| compound | space group | case | theory | electronic density of states near the Fermi level (within about 0.2 eV) [states/eV per atom] |
|---|---|---|---|---|
| HfFeGe (001) | P4/nmm, No. 129 | t_film = 12.4 Å | PBEsol | 0.422 |
| molybdenum diarsenide (110) | C2/m, No. 12 | t_film = 9.1 Å | HSE06 | 0.375 |
| WTiC2 (10-10) | P31m, No. 157 | t_film = 5.9 Å | r2SCAN | 0.612 |
| V8Sn (101) | I4/mmm, No. 139 | t_film = 8.6 Å | LDA | 1.179 |